Simulation summary

With hybrid DFT (HSE06), we obtain for the neutral Ge vacancy (V_{Ge}) (site 1 of 7) in SnGe (R3m, rhombohedral) (periodic cell with 42 atoms) a density of states within about 0.4 eV of the Fermi energy of 0.165 states/eV per atom. Calculations on the (100) facet of Zr2AlSi2 (Immm, orthorhombic) (film thickness 7.7 Å) with BEEF-vdW yield a work function Φ of 4.40 eV. Calculations on the neutral Si vacancy (V_{Si}) in BaSrSi (F-43m, cubic) (pure-element reservoirs, 24-atom supercell) with r²SCAN+D4 yield a defect formation energy of 1.62 eV. Calculations on the (010) facet of Ca2GaGeAs (P21/m, monoclinic) (film thickness 4.1 Å) with hybrid DFT (HSE06) yield an electron affinity (EA) of 2.19 eV. Calculations on W3B2 (P4/mbm, tetragonal) with r²SCAN+SOC yield a calculated band gap E_g of 0.00 eV. With AM05, we obtain for neutral interstitial Ni (Ni_{i}) in ZrNiSi (Pnma, orthorhombic) (periodic cell with 24 atoms) (remark: doubtful: the average over energy may be far from the value at the Fermi level itself, and can even change the other way) a density of states within about 0.4 eV of the Fermi energy of 0.533 states/eV per atom. Calculations on the (010) surface of Cs3NaTe4 (Immm) (6.5 Å film) with DFT-PBEsol yield an ionization potential of 2.94 eV. With PBEsol+DMFT, we obtain for Mn4FeNi5 (C2/m, monoclinic) a long-time d-shell moment in the paramagnet (maximum over sites) of 3.538 μB and a max. instantaneous d moment of 3.690 μB. With DFT-PBEsol, we obtain for Nb3CoBi (P21/m, monoclinic) a calculated band gap E_g of 0.00 eV. Calculations on IrCo2AgAl4 (R-3m, rhombohedral) with DFT-PBEsol yield a C33 of 292.4 GPa, a C44 of 35.83 GPa, a ν_H of 0.414, a longitudinal wave velocity of the polycrystalline aggregate of 5.123 km/s, an aggregate shear-wave velocity V_S of 1.967 km/s and a Debye temperature from elastic constants of 282.7 K. With DFT-PBEsol, we obtain for an As-for-Si substitution (As_{Si}) (next to 3 Si, 5 Ta and 2 V) in Ta4V2Si5 (C2/c, monoclinic) (1-in-20 replacement) a density of states within about 0.4 eV of the Fermi energy of 0.560 states/eV per atom. With DFT (r2SCAN), we obtain for the neutral Y vacancy (V_{Y}) in Y2PtNi3Si4 (P-4m2, tetragonal) (periodic cell with 30 atoms) a density of states within about 0.4 eV of the Fermi energy of 0.466 states/eV per atom. Calculations on the (010) surface of BeHgS2 (Pmn21) (15.3 Å film) with DFT (LDA) (remark: doubtful: it includes the strain energy of another functional's geometry) yield an E_surf of 0.55 J/m². With r²SCAN+rVV10, we obtain for a sheet of ScTeSe4 (C2/m) (2 layers) a work function Φ of 6.08 eV. With hybrid DFT (HSE06), we obtain for the (11-20) surface of Pb2CdSTe2 (P-3m1) (4.3 Å film) an E_surf of 0.09 J/m². Calculations on the (11-20) facet of In2Ga2P3As (P3m1, trigonal) (film thickness 10.1 Å) with r²SCAN+D3(BJ) yield an ionization potential of 5.33 eV. Calculations on neutral interstitial N (N_{i}) in Zr4InGeN2 (P-6m2, hexagonal) (pure-element reservoirs, 32-atom supercell) with BEEF-vdW (remark: doubtful: it includes the strain energy of another functional's geometry) yield a defect formation energy of 0.52 eV. With DFT (r2SCAN), we obtain for an In-for-Bi substitution (In_{Bi}) in Y2BiO2 (I4/mmm, tetragonal) (1-in-5 replacement) a substitutional energy of 1.18 eV. Calculations on CdZn7S7Se (P3m1, trigonal) with PBEsol+D3 yield a calculated widest gap in the density of states around E_F of 0.838 eV and a calculated gap between the highest occupied and lowest unoccupied levels of 0.838 eV. Calculations on BiSO (I4/mmm) with hybrid DFT (HSE06) yield an electron effective mass of 0.34 mₑ. With DFT (r2SCAN), we obtain for a neutral Pt interstitial in ZrPt5As (P4/mmm) (28-atom cell) a density of states within about 0.4 eV of the Fermi energy of 0.384 states/eV per atom. With DFT (r2SCAN), we obtain for 1T-platinum ditelluride a density of states within about 0.4 eV of the Fermi energy of 0.350 states/eV per atom. With hybrid DFT (HSE06), we obtain for the (100) facet of SrMgAgSn2 (I-4m2, tetragonal) (film thickness 9.2 Å) (remark: doubtful) a density of states within about 0.2 eV of the Fermi energy of 0.276 states/eV per atom. Calculations on the neutral W vacancy (V_{W}) in WMo2CrN4 (P-6m2, hexagonal) (pure-element reservoirs, 32-atom supercell) with r²SCAN+SOC yield a defect formation energy of 1.01 eV.